DFT results

wurtzite aluminium nitride (P6_3mc, #186), vacancy–yttrium defect pair (V_N–Y_Al), charge -2, spin 1/2, about Cs symmetry, nucleus: N with 4 Al at 1.86 to 1.99 Å, 3.53 Å from the atom with the most spin, mean of 2 alike | DD-PBE0 on HSE06 geometries | ¹⁴N isotropic hyperfine coupling constant 33.2 MHz | ¹⁴N dipolar HFCC A_dip (A∥ = A_iso + 2A_dip) 2.51 MHz | spin density integrated over the atom's Voronoi cell 0.067 electrons
h-boron nitride, aluminum–aluminum defect pair (Al_B–Al_B), at the measured lattice, charge +1, spin 1/2, about C2 symmetry, nucleus: N with 1 B at 1.41 Å and 2 Al at 1.80 Å, with the most spin | PBEsol on HSE06 geometries | ¹⁴N isotropic hyperfine coupling constant 11.8 MHz | ¹⁴N dipolar HFCC A_dip (A∥ = A_iso + 2A_dip) 26.5 MHz | C_Q(¹⁴N) 2.91 MHz | spin density integrated over the atom's Voronoi cell 0.525 electrons